Computed values

## Ag8In3(110) (C2/m, no. 12), 7.4 Å film
BEEF-vdW results
remark: doubtful: it includes the strain energy of another functional's geometry
surface formation energy: 0.66 J/m^2

## HfTe3 (P21/m, no. 11), hafnium-site tantalum, 1 in 8
rVV10 results
ΔE_sub: 1.40 eV